Calculated properties

formula; case; method; remark; chemical shift of the chlorine 2p3/2 binding energy relative to chlorine bonded to hydrogen in HCl vapour, corrected by adding the work function of the adsorbate-free surface [eV]
bare Co(0001); "Cl atom (in Cl4Mo; bonded to Mo, and to 2 Co of the surface) of reacted MoCl5 (split into Cl4Mo (on Co) and Cl (on Co)), coverage 1.19 per nm²"; PBEsol ΔSCF on r2SCAN+rVV10 geometries; "not checked against measurements; other products may be lower"; -3.50